DFT results

SrPdIn4 (Cmcm); anisotropic Eliashberg theory in r²SCAN; r2SCAN superconducting critical temperature from the anisotropic Eliashberg equations with any spin–orbit coupling (SOC) correction applied 0.3 K
Ag3PTe2S2 (#31); r²SCAN; B0 43 GPa
K2NaAlAs2 (#72); r²SCAN+rVV10; mean atomic volume 26.5 Å³/atom
Ho2IrCu (#11); r²SCAN; ħω_p (r²SCAN) 3.85 eV; r2SCAN resistivity of a square wire of width 8 nm at 300 K 40.7 micro-ohm cm; Ziman resistivity ρe-ph at T = 77 K 7.68 micro-ohm cm; Drude relaxation time at 300 K (r2SCAN) 9.0 fs; phonon-limited (1/ρ)(dρ/dT) at T = 300 K from r2SCAN 0.344 % per K; ρ_max/ρ_min over crystal directions in r2SCAN 1.88
Ce5Ti2O12 (#12), (11-2) facet; r²SCAN; surface energy per unit area 0.80 J/m^2
ScCoGe (#62); r²SCAN; min. mode Gruneisen parameter at Γ (wavenumbers over 50 cm⁻¹) 0.60; mode Grüneisen parameter of the highest-frequency zone-center phonon 1.71; dω/dP of the highest-frequency Γ-point mode 4.37 cm⁻¹ per GPa; highest Γ-point phonon frequency without LO–TO splitting 296 1/cm; pressure coefficient of the highest-frequency Raman mode 4.37 cm⁻¹ per GPa; B (hydrostatic compression) 115 GPa
Y2TeS2 (#71); r²SCAN's bands fitted to HSE06's (with spin-orbit coupling); bandgap of the input band structure (HSE06 with SOC) 2.51 eV
ReNi (P4/mmm), (101) surface; r²SCAN; surface energy per unit area 2.55 J/m^2